DFT results

DD-RSH-CAM predicts that Br on Se's site in SiSe2 (I-42d) has a trap level Et − Ev (+/0) of 2.28 eV, a trap depth Ec − Et (+/0) of 1.41 eV, a trap level Et − Ev (0/-) of 2.46 eV and a trap depth Ec − Et (0/-) of 1.24 eV.
PBE0 gives the N-Ca pair (N_O–Ca_Y) in C-type Y2O3 (remark: the host may rearrange around Ca_Y–N_O(+5); Ca_Y–N_O(+5) may not be converged) a trap level Et − Ev (5+/3+) of 0.64 eV.
r2SCAN+rVV10 with HSE06 band edges predicts that Mg on In's site in MgInAlTe4 (I-4) (remark: further charges may be stable) has a trap level Et − Ev (0/-) of 0.46 eV and a trap depth Ec − Et (0/-) of 1.72 eV.
r2SCAN+rVV10 with HSE06 band edges gives a Li substitutional on Sr (Li_Sr) in LaSrSbTe (R3m) a trap level Et − Ev (0/-) of 0.03 eV and a trap depth Ec − Et (0/-) of 0.89 eV.
r2SCAN+rVV10 with HSE06 band edges predicts that a Br substitutional on Se (Br_Se) in Ga2TeSe4 (I4/m) has a trap level Et − Ev (+/0) of 1.47 eV, a trap depth Ec − Et (+/0) of 0.73 eV, a trap level Et − Ev (0/-) of 1.50 eV and a trap depth Ec − Et (0/-) of 0.70 eV.
r2SCAN with HSE06 band edges gives interstitial S in Mg2SnS4 (Pnma) (remark: further charges may be stable) a trap level Et − Ev (2+/0) of 0.94 eV, a trap depth Ec − Et (2+/0) of 2.30 eV, a trap level Et − Ev (0/-) of 2.90 eV, a trap depth Ec − Et (0/-) of 0.35 eV, a trap level Et − Ev (-/2-) of 3.01 eV and a trap depth Ec − Et (-/2-) of 0.23 eV.
r2SCAN with HSE06 band edges predicts that a S antisite on the As site (S_As) in Na3AsS3 (P213) has a trap level Et − Ev (+/-) of 1.58 eV and a trap depth Ec − Et (+/-) of 1.86 eV.
r2SCAN with HSE06 band edges predicts that Al on N's site in Ca3Al2N4 (C2/c) (site 8f at 0.12 0.32 0.02) has a trap level Et − Ev (+/0) of 1.78 eV, a trap depth Ec − Et (+/0) of 1.97 eV, a trap level Et − Ev (0/-) of 2.50 eV, a trap depth Ec − Et (0/-) of 1.25 eV, a trap level Et − Ev (-/2-) of 3.17 eV and a trap depth Ec − Et (-/2-) of 0.58 eV.
r2SCAN with HSE06 band edges predicts that Mn on Zn's site in Cd3ZnS4 (P-43m) (remark: Its formation energy is below zero at every Fermi level, so either the crystal takes up this defect in bulk, or a competing phase that would limit it isn't listed) has a trap level Et − Ev (+/0) of 0.20 eV and a trap depth Ec − Et (+/0) of 2.13 eV.
DD-RSH-CAM gives a Mg antisite on the Cd site (Mg_Cd) in CdMg4S5 (I-4m2) a trap level Et − Ev (2+/0) of 0.63 eV and a trap depth Ec − Et (2+/0) of 4.09 eV.
HSE06 hybrid DFT predicts that a native O interstitial (O_i) in BiO4I (Pca21) has a trap level Et − Ev (2+/+) of 0.61 eV, a trap depth Ec − Et (2+/+) of 2.93 eV, a trap level Et − Ev (+/0) of 1.09 eV, a trap depth Ec − Et (+/0) of 2.46 eV, a trap level Et − Ev (0/2-) of 1.80 eV and a trap depth Ec − Et (0/2-) of 1.74 eV.
HSE06 hybrid DFT gives interstitial Sr in tetragonal SrSnO3 (I4/mcm) (remark: further charges may be stable) a trap level Et − Ev (2+/+) of 3.43 eV, a trap depth Ec − Et (2+/+) of 0.05 eV, a trap level Et − Ev (+/0) of 3.47 eV and a trap depth Ec − Et (+/0) of 0.01 eV.
HSE06 hybrid DFT gives the Sc-Al pair (Sc_Hf–Al_Zr) in ZrHfO4 (Pc) (an ordered alloy) (remark: the host may rearrange around Al_Zr–Sc_Hf(0); Al_Zr–Sc_Hf can rearrange into a lower defect) a trap level Et − Ev (0/2-) of 1.50 eV and a trap depth Ec − Et (0/2-) of 4.08 eV.
HSE06 hybrid DFT gives an Al substitutional on Mg (Al_Mg) in Zn3MgSe4 (I-42m) a trap level Et − Ev (+/0) of 2.65 eV and a trap depth Ec − Et (+/0) of 0.03 eV.
HSE06 hybrid DFT predicts that a N substitutional on O (N_O) in tetragonal perovskite HfSrO3 (site 4a at 0 0 0.25) (remark: The perfect crystal gains by a distortion that a defect or a carrier set off in another calculation, so it is probably unstable at 0 K, and these numbers are for the undistorted form) has a trap level Et − Ev (3+/2+) of 1.00 eV, a trap depth Ec − Et (3+/2+) of 4.72 eV, a trap level Et − Ev (0/-) of 2.01 eV and a trap depth Ec − Et (0/-) of 3.71 eV.
r2SCAN with HSE06 band edges gives Pr on Mg's site in Mg2SnSiP4 (I-4) (site 2c at 0 0.5 0.25) (remark: 4f levels left out) a trap level Et − Ev (+/0) of 2.10 eV, a trap depth Ec − Et (+/0) of 0.24 eV, a trap level Et − Ev (0/-) of 2.10 eV and a trap depth Ec − Et (0/-) of 0.24 eV.
DD-RSH-CAM gives a Mg substitutional on In (Mg_In) in Ga2InAs3 (Cc) a trap level Et − Ev (0/-) of 0.02 eV and a trap depth Ec − Et (0/-) of 1.13 eV.
r2SCAN+rVV10 with HSE06 band edges gives F on S's site in Ag3NbS4 (P-43m) a trap level Et − Ev (+/0) of 1.41 eV, a trap depth Ec − Et (+/0) of 1.15 eV, a trap level Et − Ev (0/-) of 1.84 eV and a trap depth Ec − Et (0/-) of 0.71 eV.
HSE06 hybrid DFT predicts that an Al substitutional on Si (Al_Si) in Si2SeS3 (Cm) (remark: further charges may be stable) has a trap level Et − Ev (0/-) of 0.72 eV and a trap depth Ec − Et (0/-) of 2.77 eV.
r2SCAN+rVV10 with HSE06 band edges gives Cr on Sn's site in AgCuZnSnTe4 (I-4) a trap level Et − Ev (0/-) of 0.42 eV and a trap depth Ec − Et (0/-) of 0.02 eV.
r2SCAN meta-GGA predicts that the Ta-N pair (Ta_Hf–N_O) in baddeleyite-type HfO2 has a trap level Et − Ev (3+/0) of 0.63 eV, a trap level Et − Ev (0/-) of 4.30 eV and a trap level Et − Ev (-/2-) of 4.62 eV.
r2SCAN+rVV10 with HSE06 band edges gives As on Ge's site in Sc2GeTe4 (C2/m) (remark: further charges may be stable) a trap level Et − Ev (+/-) of 0.57 eV and a trap depth Ec − Et (+/-) of 0.23 eV.
HSE06 hybrid DFT predicts that a C substitutional on N (C_N) in WYN3 (C2/c) (site 8f at 0.14 0.5 0.44) (remark: further charges may be stable) has a trap level Et − Ev (3+/-) of 1.44 eV and a trap depth Ec − Et (3+/-) of 1.94 eV.
r2SCAN with HSE06 band edges predicts that a Co substitutional on Hf (Co_Hf) in Hf3N4 (C2/m) (site 4i at 0.23 0 0.73) (remark: further charges may be stable) has a trap level Et − Ev (3+/0) of 0.56 eV, a trap depth Ec − Et (3+/0) of 1.32 eV, a trap level Et − Ev (0/-) of 0.86 eV, a trap depth Ec − Et (0/-) of 1.02 eV, a trap level Et − Ev (-/2-) of 1.52 eV and a trap depth Ec − Et (-/2-) of 0.36 eV.